Formula; Symmetry; System; Theory; Result
InAlCuAgSe4; No. 82; -; MACE-MPA-0 (machine-learned potential); bulk modulus B 51 GPa
CCl3F; No. 62; -; PBEsol+D3(BJ); calculated lowest direct band-gap energy E_dir 4.688 eV
InHgTeI; No. 156; -1.6% biaxial strain in the (0001) plane; MGGAC; calculated band gap Eg 2.04 eV
HgCd2BeMg2Se6; No. 6; -; PET-OMat-S (machine-learned potential); average volume per atom 26.6 A^3/atom
Au-Cu-Sn compound Au2CuSn4; No. 166; on the lattice of Au2AgSn4; DFT-r2SCAN; bulk modulus B 59 GPa
cesium thorium chloride Cs2ThCl6; No. 225; -; PET-OMat-S+D3(BJ) (machine-learned potential); "G_VRH 5.33 GPa; Hill Young's modulus EH 13.58 GPa; C11 15.49 GPa; C12 7.31 GPa; C44 6.36 GPa; Hill-averaged Poisson ratio 0.275"
ordered Bi2Se0.5S0.5; No. 164; -; DFT-HSE06; D(E) averaged from about 0.4 eV below to about 0.4 eV above EF 0.390 states/eV per atom
potassium zirconium oxide K2Zr2O5; No. 12; on the lattice of K2Ti2O5; DFT-r2SCAN; median optical transition energy 9.534 eV
Li3AsO4; No. 218; -1.5% biaxial strain in the (001) plane; PBE0-1/3; calculated band gap Eg 7.69 eV
cesium lithium chromium hydride Cs2LiCrH6; No. 164; spins alternating (10-10) planes; DFT-HSE06; highest spin moment of any atom 2.120 μ_B
Ti-Fe-Rh compound Ti4FeRh; No. 123; -1.5% uniaxial strain along [110], other dimensions held; DFT-r2SCAN; calculated band gap Eg 0.00 eV
molybdenum vanadium rhenium sulfide Mo2VReS8; No. 44; -2.4% biaxial strain in the (010) plane; optB88-vdW; conduction-band effective mass 0.65 m0